TiSnPtSe6 in Cm, sheet, 3 layers by PBE+D3(BJ) → electron affinity 4.9 eV